First-principles data

Compound, Case, Theory, Result
an isolated pair of neutral K and Hg atoms, lowest electronic state found, scalar-relativistic r2SCAN, energy of the next electron configuration found above the lowest (2.8 Å apart) 0.48 eV; energy of the next electron configuration found above the lowest (3 Å apart) 0.63 eV; energy of the next electron configuration found above the lowest (3.25 Å apart) 0.79 eV
free pair of neutral scandium and technetium atoms, lowest-energy electronic state found, scalar-relativistic r2SCAN, energy of the next electron configuration found above the lowest (0.25 Å apart) 0.94 eV; energy of the next electron configuration found above the lowest (0.3 Å apart) 0.27 eV; energy of the next electron configuration found above the lowest (0.4 Å apart) 0.11 eV; energy of the next electron configuration found above the lowest (0.45 Å apart) 0.30 eV; energy of the next electron configuration found above the lowest (1.5 Å apart) 0.50 eV; energy of the next electron configuration found above the lowest (1.6 Å apart) 0.05 eV
free pair of neutral titanium and hafnium atoms, lowest-energy electronic state found, scalar-relativistic r2SCAN, energy of the next electron configuration found above the lowest (0.8 Å apart) 0.35 eV; energy of the next electron configuration found above the lowest (0.9 Å apart) 0.96 eV; energy of the next electron configuration found above the lowest (1 Å apart) 0.99 eV; energy of the next electron configuration found above the lowest (1.1 Å apart) 0.27 eV; energy of the next electron configuration found above the lowest (1.3 Å apart) 0.48 eV; energy of the next electron configuration found above the lowest (1.4 Å apart) 0.47 eV
an isolated pair of neutral C and Ti atoms, lowest electronic state found, scalar-relativistic r2SCAN, energy of the next electron configuration found above the lowest (1.2 Å apart) 0.80 eV; energy of the next electron configuration found above the lowest (1.3 Å apart) 0.64 eV; energy of the next electron configuration found above the lowest (1.4 Å apart) 0.38 eV